First-principles data

| Formula | Case | Theory | Remark | Principal ¹³⁹La hyperfine value (smallest in size) [MHz] | Principal ¹³⁹La hyperfine value (middle in size) [MHz] | Principal ¹³⁹La hyperfine value (largest in size) [MHz] |
|---|---|---|---|---|---|---|
| hafnon (HfSiO4) | lanthanum incorporated on the hafnium sublattice paired with lanthanum incorporated on the hafnium sublattice, charge 0, spin 1, about C1 symmetry, nucleus: La with 8 O at 2.26 to 2.48 Å, part of the defect, 4.83 Å from the atom with the most spin | HSE06 | the defect's images may have set the spin's place; the isotropic part lacks core polarization | -14.8 | -29.0 | 37.2 |
| A-La2O3 | fluorine incorporated on the oxygen sublattice paired with nitrogen incorporated on the oxygen sublattice, charge -1, spin 1/2, on the O site with 6 La at a mean 2.73 Å and the O site with 4 La at a mean 2.39 Å, about Cs symmetry, nucleus: La with 1 N at 2.30 Å and 6 O at 2.38 to 2.83 Å, 6.69 Å from the atom with the most spin | HSE06 | hardly checked against measurements for such a metal; this charge is never the stable one; the defect's images may have set the spin's place; the orbital term is left out, and may be large; the isotropic part lacks core polarization | 29.8 | 31.6 | 31.8 |